Simulation summary

* monoclinic Mo3Si4Ge2 (C2, #5): HISS ΔH_mix relative to MoSi2 (P6222) and MoGe2 (P6222) 24.65 meV atom⁻¹